{"formula": "Mn3Sb", "sg": "Cmcm", "xc": "GGA-PBEsol", "remark": "doubtful: it relaxed to a cell whose proportions differ from the given one's by over 8%", "mean atomic volume [Å³/atom]": 14}